Mg diffusion along the bcc Mo Σ3[11̄0](111) STGB
functional: DFT (r2SCAN)
remark: this method missed its lab check
Q ∥ [11̄0] (incl. any defect formation): 2.70 eV
Q ∥ [112̄] (incl. any defect formation): 2.70 eV
activation energy difference relative to bulk diffusion, along the easiest direction: -1.62 eV
activation energy of the triple product sδD_gb minus that of bulk diffusion (easiest direction): -2.25 eV